Calculated properties

formula	case	theory	result
oxidative addition Mo(CH2CHCHCH2)2(g) + H2O(g) → MoH(CH2CHCHCH2)2(OH)(g)	-	ωB97X-D3(BJ)	O···H separation in the product after cleavage of this bond 2.84 Å; Mayer bond order of the broken O-H bond in the product 0.00; d(Mo–O) of the new bond in the product 1.96 Å; Mayer's bond order for the new molybdenum-oxygen bond in the reaction product 1.02; d(Mo–H) of the new bond in the product 1.67 Å; Mayer's bond order for the new molybdenum-hydrogen bond in the reaction product 0.87
transition state for gas-phase oxidative addition of CH3OH to RhCl(PF3) to give RhH(CH3O)Cl(PF3)	triplet pathway	ωB97X-D3(BJ)	O···H separation in the bond undergoing cleavage 1.51 Å; breaking-bond O-H MBO 0.28; Rh···O separation in the nascent bond 2.04 Å; Mayer bond order of the developing rhodium–oxygen bond 0.53; Rh···H separation in the nascent bond 1.59 Å; Mayer bond order of the developing rhodium–hydrogen bond 0.63
gas-phase oxidative addition Rh(EtCp)(CO) + CH3OH → RhH(CH3O)(EtCp)(CO)	-	ωB97X-D3(BJ)	O···H separation in the product after cleavage of this bond 2.48 Å; Mayer bond order of the broken O-H bond in the product 0.00; d(Rh–O) of the new bond in the product 2.00 Å; Mayer's bond order for the new rhodium-oxygen bond in the reaction product 0.69; d(Rh–H) of the new bond in the product 1.54 Å; Mayer's bond order for the new rhodium-hydrogen bond in the reaction product 0.86